Simulation summary

crystal & space group & method & result \\
\hline
antiperovskite Cr$_3$PtN & - & PBE & ΔE$_f$ -0.38 eV/atom \\
tetragonal ScOs$_2$Si$_2$ & I4/mmm, tetragonal & r2SCAN & volume per atom 15.9 Å3/atom \\
orthorhombic LiTlO & Pmmn, orthorhombic & r2SCAN & largest principal effective mass of holes 10.83 m_e; vertical energy spacing from the valence band edge to the next band below 0.81 eV; smallest splitting between the lowest and next conduction bands near the conduction band minimum 0.30 eV; closest approach in energy of the top valence band to the next lower band around the VBM 0.70 eV; r2SCAN hole effective mass averaged in the layer plane 4.42 m_e \\
rhombohedral Mg$_2$Ti$_3$C$_2$O$_3$ & R$\bar{3}$m, rhombohedral & PBEsol & net magnetization 0.00 μB/atom \\
tetragonal BaLaFeO$_4$ & I4mm, tetragonal & HSE06 & calculated bandgap energy 3.52 eV \\
cubic Hg$_3$Te$_2$Br$_2$ & I2$_1$3, cubic & r2SCAN+rVV10 & lowest zone-center optical phonon frequency 14 1/cm; frequency of the highest optical mode at the Γ point (LO–TO splitting included) 183 1/cm; mean polar phonon frequency 31 1/cm \\
orthorhombic NaAuTe & Cmcm, orthorhombic & r2SCAN & ΔE$_f$ -0.61 eV/atom \\
SrAl2Te4 & I422 & r2SCAN+rVV10 & bulk modulus K 29 GPa \\
hexagonal Ti$_3$B$_4$Sb & P$\bar{6}$m2, hexagonal & r2SCAN & line resistivity at 8 nm linewidth and 300 K (square cross-section, r2SCAN) 28.3 micro-ohm cm \\
orthorhombic Y$_5$GaGe$_2$ & Cmcm, orthorhombic & r2SCAN & net magnetization 0.00 μB/atom \\
tetragonal FePdH$_2$ & P$\bar{4}$m2, tetragonal & r2SCAN & ΔE$_f$ 0.06 eV/atom \\
cubic Na$_2$PtI$_6$ & Fm$\bar{3}$m, cubic & r2SCAN & volume per atom 38.5 Å3/atom \\